GGA-PBEsol run on (110) CoRuSc2 surface (Fm-3m), 8.8 Å film finished: electronic DOS in a window of about ±0.2 eV centered on the Fermi energy = 1.085 states/eV per atom
HSE run on (11-20) C3CrMoW surface (P3m1), 8.5 Å film finished: electronic DOS in a window of about ±0.2 eV centered on the Fermi energy = 0.285 states/eV per atom
r²SCAN run on BaZnIn (C2/m), (010) surface, 7.5 Å film finished: electronic DOS in a window of about ±0.2 eV centered on the Fermi energy = 0.731 states/eV per atom
LDA run on CoSnZn, slab model of the (100) surface, about 10 Å thick (on the ordered crystal's own axes), with Cu for the outermost Co finished: electronic DOS in a window of about ±0.2 eV centered on the Fermi energy = 0.515 states/eV per atom
r²SCAN run on Nb2RuTe4, (110) film, about 11 Å thick (on the ordered crystal's own axes), with S for the outermost Te finished: electronic DOS in a window of about ±0.2 eV centered on the Fermi energy = 0.359 states/eV per atom
BEEF-vdW run on (11-20) C2GaMn4Zn surface (P-6m2), 4.3 Å film finished: electronic DOS in a window of about ±0.2 eV centered on the Fermi energy = 0.583 states/eV per atom, spin polarization around the Fermi energy = -18.43 %, largest single-site spin moment (m_max) = 2.802 Bohr magnetons
HSE run on Sc4RuAg3 (P4/mmm) finished: electronic DOS in a window of about ±0.2 eV centered on the Fermi energy = 0.587 states/eV per atom
LDA run on (110) Hf2NiTa surface (P4/mmm), 11.0 Å film finished: electronic DOS in a window of about ±0.2 eV centered on the Fermi energy = 1.006 states/eV per atom